Calculated properties

At the r2SCAN level, interstitial Ar in inverse spinel Zn₂SnO₄ (P4₁22, No. 91) (remark: the guest may have taken a host atom's site; this charge state isn't settled) shows a shortest Ar–Zn bond length, q = +3 of 2.58 Å.